First-principles data

formula & symmetry & theory & bulk modulus [GPa] \\
\hline
NiSn2 & Fm-3m & PET-OMat-S (machine-learned potential) & 69 \\